Task: estimate the DFT-LDA result for a (11-20) slab of Cd<sub>3</sub>SeTe<sub>2</sub> (P3m1) (4.5 Å thin film).
Answer: average nearest-neighbor distance 2.618 Å, z<sub>max</sub> − z<sub>min</sub> of the slab's atomic positions 2.901 Å and smallest interatomic separation 2.531 Å

Task: estimate the GGA-PBEsol result for the (010) surface of Li2ZnGeO4 (C2/m) (7.3 Å film).
Answer: average nearest-neighbor distance 1.896 Å, z<sub>max</sub> − z<sub>min</sub> of the slab's atomic positions 6.324 Å and smallest interatomic separation 1.718 Å

Q: What does GGA-PBEsol give for a (11-20) slab of Pb<sub>4</sub>S<sub>3</sub>Se (R-3m) (6.3 Å thin film)?
A: The average nearest-neighbor distance is 2.783 Å, the z<sub>max</sub> − z<sub>min</sub> of the slab's atomic positions is 4.201 Å and the smallest interatomic separation is 2.714 Å.

Task: estimate the PBE+D3(BJ) result for a two-dimensional (2D) nanosheet of NbWS<sub>4</sub> (Pm) (1-layer).
Answer: average nearest-neighbor distance 2.422 Å, thickness between the outermost atoms 3.160 Å, unit-cell parameter a 3.241 Å and lattice parameter b 5.626 Å